Within r2SCAN meta-GGA, Y4Ni2GaGe4 (#12) is found to have a density of 6.50 g/cm³, an energy above competing phases of 12 meV/atom, a cohesive energy of 4.86 eV/atom and a states at Fermi level of 0.32 per eV per atom.